Computed values

Pb4Cd3S5Te2 (space group Cm) | PET-MAD-S 1.6 (machine-learned potential) | bulk elastic modulus: 42 GPa
VMoO5 (space group P4/n), Lu substituting for Mo, 1 in 4 | DFT (PBEsol) (remark: doubtful: the average over energy may be far from the value at the Fermi level itself, and can even change the other way) | electronic density of states near the Fermi level (within about 0.4 eV): 0.156 states/eV per atom
CoGe2Zr3(100) (space group No. 62), 5.3 Å film | DFT (PBEsol) | calculated bandgap: 0.0 eV
Y2Pt2Sn (space group P4/mbm), (100) surface, 7.6 Å film | DFT-LDA (remark: doubtful: it includes the strain energy of another functional's geometry) | γ_surf: 1.6 J/m^2
ordered Hg0.75Zn0.25S(010) (space group No. 8), 6.1 Å film | HISS+SOC | calculated smallest direct gap: 2.426 eV
CaF8Mg3 (space group No. 71) | r2SCAN meta-GGA | bulk elastic modulus: 93 GPa
Al8Mo2W(100) (space group No. 12), 9.0 Å film | HSE06 hybrid DFT (remark: doubtful: it includes the strain energy of another functional's geometry) | γ_surf: 2.5 J/m^2
Mg2Tl (space group P-62m), (10-10) surface, 7.0 Å film | HSE06 hybrid DFT | calculated bandgap: 0.0 eV
Cu3FeSe4 (space group No. 215) | DFT (PBEsol) | electronic density of states near the Fermi level (within about 0.4 eV): 0.452 states/eV per atom | electron spin polarization in an energy window around EF: 60.63 % | maximum atom-resolved spin moment: 2.635 Bohr magnetons
ordered CdS0.6Se0.4 (space group No. 71), neutral V(S) (site 1 of 2), 30-atom cell | DFT (PBEsol) | electronic density of states near the Fermi level (within about 0.4 eV): 0.119 states/eV per atom
Ca2CuMg2P3 (space group No. 194), neutral Mg(Cu), 48-atom cell | DFT-LDA (remark: doubtful) | calculated largest energy gap near the Fermi level: 0.432 eV
MgZnSSe (space group R3m), (11-20) surface, 4.0 Å film | DFT (PBEsol) | E_vac − E_VBM: 6.2 eV
InTeS (space group Cmcm) | mBEEF | electronic density of states near the Fermi level (within about 0.2 eV): 0.133 states/eV per atom
AlNi3Si4Y2 (space group No. 115), neutral V(Si) (site 1 of 3), 30-atom cell, from the pure elements | r2SCAN meta-GGA | E_form: 2.3 eV
CaClFeO2(100) (space group No. 12), 4.7 Å film | r2SCAN meta-GGA (remark: not the ground state) | magnetization M: 0.8 μ_B/atom
Co2PdNi2 (space group R-3m), (10-11) surface, 8.8 Å film | r2SCAN meta-GGA | mean nearest-neighbour (NN) spacing: 2.425 Å | film thickness measured between the outermost atomic centers: 7.847 Å | shortest interatomic contact: 2.370 Å